Simulation summary

Within GAM, Ni16RhIrTa4 in P-1 (remark: doubtful: the average over energy may be far from the value at the Fermi level itself, and can even change the other way) is found to have an average DOS within approximately ±0.4 eV of the Fermi level of 1.029 states/eV per atom. A Zn substitutional on Au (Zn_Au) (site 2 of 2) in Au4ZrSc5 in P4/mmm (substituted fraction x = 1/16) was studied in GGA-PBEsol, where its average DOS within approximately ±0.4 eV of the Fermi level equals 0.938 states/eV per atom. Within HISS, a Pd substitutional on Ni (Pd_Ni) (11-fold site) in ZnNi2Y in Pmma (x_Pd = 25%) is found to have an average DOS within approximately ±0.4 eV of the Fermi level of 0.458 states/eV per atom. Within HSE, a neutral missing Ir atom (v_Ir) (4-fold site) in Ir3Mo2B5 in Imm2 (cell size N_atoms = 50) is found to have an average DOS within approximately ±0.4 eV of the Fermi level of 0.262 states/eV per atom. Within HISS, Pd4Co in C2/m (remark: doubtful: the cells may be in different spin or electronic states, so their differences needn't come from the stated change) is found to have an average DOS within approximately ±0.4 eV of the Fermi level of 0.397 states/eV per atom. Sn3Ge7Si2 in P3m1 was studied in r2SCAN+SOC (remark: doubtful), where its average DOS within approximately ±0.4 eV of the Fermi level equals 0.158 states/eV per atom. Within rVV10, a Bi substitutional on Se (Bi_Se) in Sn4NbS8Se2 in P-3m1 (substituted fraction x = 1/6) (remark: doubtful: the cells may differ in a second way, such as a distortion that only some of them made, so their differences needn't come from the stated change) is found to have an average DOS within approximately ±0.4 eV of the Fermi level of 0.231 states/eV per atom. Within r²SCAN, neutral antisite Ir on the Ta sublattice (Ir_Ta) in Al3IrTa2 in P63/mmc (cell size N_atoms = 36) is found to have an average DOS within approximately ±0.4 eV of the Fermi level of 0.462 states/eV per atom.